Cd2SnGeP3As (space group No. 1) was studied in r²SCAN0 (remark: doubtful: it includes the strain energy of another functional's geometry), where its mixing enthalpy with respect to C2 Cd2Ge2P3As and C2 Cd2Sn2P3As equals 3.722 meV per atom.